[r²SCAN] SnPt6Ni2 (#12): states at Fermi level with spin-orbit coupling = 0.82 per eV per atom
[r²SCAN] TiHfP (#189): states at Fermi level with spin-orbit coupling = 0.73 per eV per atom, cohesive energy with spin-orbit coupling = 5.86 eV/atom